First-principles data

compound & symmetry & case & functional & result \\
\hline
La5Pt2(001) surface & #15 & film thickness 3.6 Å & r2SCAN & nearest-neighbor distance averaged over all atoms 2.809 Å; vertical distance between the film's topmost and bottommost nuclei 3.453 Å; shortest interatomic distance 2.743 Å \\
Sc5ZrIn4(110) surface & #123 & film thickness 7.0 Å & r2SCAN & nearest-neighbor distance averaged over all atoms 3.060 Å; vertical distance between the film's topmost and bottommost nuclei 4.982 Å; shortest interatomic distance 2.977 Å \\
Ru2Si(010) surface & #62 & film thickness 6.0 Å & r2SCAN & nearest-neighbor distance averaged over all atoms 2.413 Å; vertical distance between the film's topmost and bottommost nuclei 4.035 Å; shortest interatomic distance 2.398 Å \\
BaIrAs2 & - & (001) film, about 11 Å thick (on the ordered crystal's own axes), with Ru for the outermost Ir & PBEsol & nearest-neighbor distance averaged over all atoms 2.658 Å; vertical distance between the top and bottom atoms 9.106 Å; substituent–host NN distance in the slab 2.348 Å \\
TaNb8(100) surface & #139 & film thickness 9.8 Å & r2SCAN & nearest-neighbor distance averaged over all atoms 2.784 Å; vertical distance between the film's topmost and bottommost nuclei 7.921 Å; shortest interatomic distance 2.749 Å \\
Hf3SSe2Te3 & #146 & 2D sheet, layer number N = 1 & r2SCAN+D3(BJ) & nearest-neighbor distance averaged over all atoms 2.678 Å; vertical distance between the top and bottom atoms 3.299 Å; lattice constant a 6.657 Å \\
Rb2PdF3Cl(110) surface & #38 & film thickness 3.5 Å & HSE06 & nearest-neighbor distance averaged over all atoms 2.215 Å; vertical distance between the film's topmost and bottommost nuclei 2.503 Å; shortest interatomic distance 1.954 Å \\
Sc3Ru2Al(101) surface & #123 & film thickness 12.3 Å & r2SCAN & nearest-neighbor distance averaged over all atoms 2.680 Å; vertical distance between the film's topmost and bottommost nuclei 10.99 Å; shortest interatomic distance 2.554 Å \\